According to DFT-PBE, PbSe (lead(II) selenide) [#129] has a ΔH_f of -0.4 eV per atom. Experiment gives PbSe (cubic, Fm-3m) a formation enthalpy of -100 kJ/mol (298 K).
At the DFT (r2SCAN) level, Y2RuZn3 [R-3m] shows a ΔH_f of -0.4 eV per atom.
According to hybrid DFT (HSE06), CrAgLiF6 [#149] has a ΔH_f of -2.4 eV per atom.
At the DFT (r2SCAN) level, BeB2O4 [#9] shows a ΔH_f of -2.7 eV per atom.
According to DFT (r2SCAN), SnLa3Se3 [#5] has a ΔH_f of -1.9 eV per atom.
At the DFT (r2SCAN) level, RhLaTe [#216] shows a ΔH_f of -1.3 eV per atom.
According to r2SCAN+U, Co2FeO4 (iron cobaltite) [#74] has a ΔH_f of -1.4 eV per atom.
At the DFT (r2SCAN) level, CuCsS2 [#63] (without spin polarization) shows a ΔH_f of -0.7 eV per atom.